First-principles data

hybrid DFT (HSE06) run on tetragonal lanthanum monoantimonide [No. 123], (110) facet, d_slab = 11.7 Å (remark: doubtful) finished: density of states within about 0.2 eV of the Fermi level = 0.329 states/eV per atom